Compound, Case, Method, Remark, Result
La0.53Zr0.4Ta0.07O1.77 glass, -, r²SCAN+rVV10, a learned potential made the glass, "constant-volume specific heat (harmonic approximation, 500 K) 0.420 J/(g K); constant-volume specific heat (harmonic approximation, 600 K) 0.430 J/(g K)"
Co13Fe67Ta20 glass, -, DFT (r2SCAN), a learned potential made the glass; some cells are partly ordered, mass per unit volume 10.4 g/cc
Hf0.54Y0.38Al0.08OxNy glass (N/(N+O) = 0.19), -, r²SCAN+rVV10, a learned potential made the glass; this method failed its lab check; its conductivities tend to be low, diffuson thermal conductivity (Allen-Feldman) at room temperature 0.797 W/(m·K); thermal diffusivity at room temperature 0.337 mm²/s
Al0.58Hf0.21Nb0.21O1.815 glass, -, r²SCAN with HSE06's shift, a learned potential made the glass, computed Tauc band gap 4.508 eV; n at 633 nm 1.937
Si0.95Zn0.05O1.95 glass, -, r²SCAN with HSE06's shift, a learned potential made the glass, computed Tauc band gap 6.971 eV; n at 633 nm 1.482
amorphous Si56Al36Ba8 oxynitride with 7% N, -, r²SCAN+rVV10, a learned potential made the glass, density (d) 2.799 g/cc; elastic modulus 83.141 GPa; average cation coordination number 4.338; mean bond distance 1.854 Å; per-atom formation energy -2.924 eV atom⁻¹
Ge7Sb53Se27Te13 glass, -, r²SCAN with HSE06's shift, "a learned potential made the glass; this method failed a lab check: Tauc gap, between like materials", computed Tauc band gap 0.455 eV
La0.79Si0.21OxNy glass (N/(N+O) = 0.41), -, r²SCAN with HSE06's shift, a learned potential made the glass, computed Tauc band gap 3.166 eV; n at 633 nm 2.283
Al0.46Ba0.2Mg0.19Si0.15OxNy glass (N/(N+O) = 0.16), -, r²SCAN+rVV10, a learned potential made the glass; this method failed its lab check; its conductivities tend to be low, "thermal conductivity (Allen-Feldman, 600 K) 0.975 W/(m·K)"
amorphous Nb15Ta5Te80 oxide, -, r²SCAN with HSE06's shift, a learned potential made the glass, computed Tauc band gap 3.419 eV; n at 633 nm 2.213
C0.55H0.45 glass (2.090 g/cm3), -, r²SCAN+rVV10, a learned potential made the glass; the glass is under strong stress, isotropic pressure 16.3 GPa
Si0.68Al0.32OxNy glass (N/(N+O) = 0.68), -, r²SCAN+rVV10, a learned potential made the glass, "constant-volume specific heat (harmonic approximation, 100 K) 0.187 J/(g K); constant-volume specific heat (harmonic approximation, 150 K) 0.345 J/(g K); constant-volume specific heat (harmonic approximation, 200 K) 0.489 J/(g K); constant-volume specific heat (harmonic approximation, 250 K) 0.614 J/(g K); constant-volume specific heat (harmonic approximation, 300 K) 0.718 J/(g K); constant-volume specific heat (harmonic approximation, 400 K) 0.872 J/(g K)"
amorphous Zn53In34Al13 oxide, -, r²SCAN+rVV10, a learned potential made the glass; this method failed its lab check; its conductivities tend to be low, diffuson thermal conductivity (Allen-Feldman) at room temperature 0.742 W/(m·K); thermal diffusivity at room temperature 0.286 mm²/s
amorphous Si30Te50Se20, -, r²SCAN+rVV10, a learned potential made the glass, mass per unit volume 4.24 g/cc
amorphous HfAl2O5, "Sb on Hf's site, mean over sites", DFT (r2SCAN), the same calculation in HSE06 failed its lab check; a learned potential made the glass, trap level Et − Ev (+/0) 2.30 eV; trap level Et − Ev (0/-) 1.77 eV; trap level Et − Ev (+/-) 2.03 eV
Si0.85Al0.15O1.925 glass, -, DFT (r2SCAN), a learned potential made the glass, computed electronic band gap taking tail states into account 5.055 eV